Calculated properties

| Crystal | Case | Method | Remark | Core-level Cl 2p3/2 binding energy (from the vacuum level of the adsorbate-free surface, calibrated to one measured line) [eV] |
|---|---|---|---|---|
| hydroxylated monoclinic HfO2(-111), with 2.3 terminal OH and 2.3 bridging OH per nm² | Cl atom (bonded to W; accepting an H bond from O; one of 2 alike) of intact adsorbed WCl6, coverage 0.76 per nm² | r²SCAN ΔSCF on r²SCAN+rVV10 geometries | its lab check passed, but had no case like this; at best metastable, as a reacted form is lower; a bond of the surface opens; less sure, as electrons probably drifted into a level that the hole pulls down | 204.14 |